Calculations on ScIn<sub>3</sub>S<sub>6</sub> in R32, #155 (R32 order with 50% unlike pairs) with HSE12s (remark: doubtful: it includes the strain energy of another functional's geometry) yield an energy relative to the R3 order of 3.433 meV/atom.